First-principles data

| compound | symmetry | theory | C 2p orbital occupancy per atom | centroid of the occupied C 2p PDOS (E<sub>VBM</sub> = 0) [eV] | H 1s orbital occupancy per atom | centroid of the occupied H 1s PDOS (E<sub>VBM</sub> = 0) [eV] | O 2p orbital occupancy per atom | centroid of the occupied O 2p PDOS (E<sub>VBM</sub> = 0) [eV] |
|---|---|---|---|---|---|---|---|---|
| C<sub>13</sub>H<sub>17</sub>ClN<sub>4</sub>O<sub>3</sub> | P-1 | r²SCAN+rVV10 | 2.7 | -5.04 | 0.7 | -5.47 | 4.4 | -3.42 |